DFT results

Calculations on polar orthorhombic (Pca21) Hf0.5Zr0.5O2 with Al on 9.38% of the cation sites and V on 9.38% of the cation sites (stress-free, one quasi-random Hf13Zr13Al3V3O64 cell, single domain, axis 1 the long one and 3 along the polarization as counted from fluorite) with r2SCAN+rVV10 (remark: not checked against measurements) yield an e31 of -4.99 C/m2, an e32 of -2.96 C/m2, an e15 of -1.75 C/m2 and an e24 of 0.87 C/m2. Calculations on polar orthorhombic (Pca21) HfO2 with Ga on 9.38% of the cation sites and V on 9.38% of the cation sites (stress-free, one quasi-random Hf26Ga3V3O64 cell, single domain, axis 1 the long one and 3 along the polarization as counted from fluorite) with r2SCAN meta-GGA (remark: not checked against measurements) yield an e31 of -6.97 C/m2, an e32 of -2.81 C/m2, an e15 of -2.05 C/m2 and an e24 of 0.31 C/m2.